DFT results

a free-standing (001) film of 6 cation layers cut from tetragonal (P42/nmc) HfO2, indexed on a 3.6 × 3.6 × 5.2 Å cell, at +3% biaxial strain, bare, held to its symmetry by r²SCAN on r²SCAN+rVV10 geometries (remark: not checked against measurements; keeps its phase only while its symmetry is held) => surface energy σ (mean of both faces, relative to the equally strained crystal) 1.49 J/m2, energy with respect to strain-free monoclinic bulk (P21/c) 661.8 meV per cation, magnitude of the vacuum-level offset between the two faces 0.00 eV
isolated slab with 5 metal-atom layers built from bulk ferroelectric Pca21 ZrO<sub>2</sub> in the (111) orientation, polar axis [001], coverage of 4 H<sub>2</sub>O per 46 Å² on each face, with 1 H⁺ per 46 Å² shifted from the positive face to the negative face by PBEsol on r²SCAN+rVV10 geometries (remark: not checked against measurements) => surface energy σ (mean of both faces, relative to the crystal and free H2O at 0 K) -0.40 J/m2, excess energy over the bulk monoclinic (P21/c) polymorph and free H<sub>2</sub>O molecules at 0 K -61.6 meV per cation, parent-crystal ΔE vs. bulk monoclinic (P21/c) 52.3 meV per cation, energy change per cell on H<sub>2</sub>O uptake, relative to the bare film (negative if favourable) -9.652 eV
a free-standing (001) film of 7 cation layers cut from monoclinic (P21/c) Hf0.5Zr0.5O2, Hf and Zr in alternate planes, bare by LDA on r²SCAN+rVV10 geometries (remark: not checked against measurements) => surface energy σ (mean of both faces) 1.91 J/m2, energy with respect to the bulk monoclinic (P21/c) phase 454.2 meV per cation, parent-crystal ΔE vs. bulk monoclinic (P21/c) 0.3 meV per cation, magnitude of the vacuum-level offset between the two faces 0.09 eV